{"formula": "KAuBr2", "sg": "P63/mmc", "xc": "MS0", "ΔH_f [eV atom⁻¹]": -1.01}
{"formula": "rhombohedral Cd3BeSe4", "sg": "#160", "xc": "DFT-r2SCAN", "ΔH_f [eV atom⁻¹]": -0.71}
{"formula": "orthorhombic Ba2GaSn", "sg": "#38", "xc": "MS-PBEl", "remark": "doubtful: it includes the strain energy of another functional's geometry", "ΔH_f [eV atom⁻¹]": -0.58}
{"formula": "rhombohedral BeCd4Se5", "sg": "#160", "xc": "DFT-r2SCAN", "ΔH_f [eV atom⁻¹]": -0.72}
{"formula": "monoclinic ZrTaV10", "sg": "#12", "xc": "DFT (LDA)", "remark": "doubtful: it includes the strain energy of another functional's geometry", "ΔH_f [eV atom⁻¹]": 0.11}
{"formula": "Ti2NbIr9", "sg": "P-3m1", "xc": "DFT (LDA)", "ΔH_f [eV atom⁻¹]": -0.71}
{"formula": "trigonal TaSi2C3", "sg": "#156", "xc": "MACE-MPA-0 (machine-learned potential)", "ΔH_f [eV atom⁻¹]": -0.05}
{"formula": "cubic TaNiCu4", "sg": "#216", "xc": "DFT-PBEsol", "ΔH_f [eV atom⁻¹]": 0.02}
{"formula": "monoclinic TaW2MoP4", "sg": "#5", "xc": "DFT-r2SCAN", "ΔH_f [eV atom⁻¹]": -0.64}
{"formula": "triclinic V10NiPt", "sg": "#2", "xc": "DFT-PBEsol", "ΔH_f [eV atom⁻¹]": -0.19}
{"formula": "Cs4Au2PAs", "sg": "Amm2", "xc": "r2SCAN+D3(BJ)-ATM", "remark": "doubtful: it includes the strain energy of another functional's geometry", "ΔH_f [eV atom⁻¹]": -0.61}
{"formula": "trigonal GeAs4STe6", "sg": "#164", "xc": "r2SCAN+SOC", "remark": "doubtful: it includes the strain energy of another functional's geometry", "ΔH_f [eV atom⁻¹]": 0.01}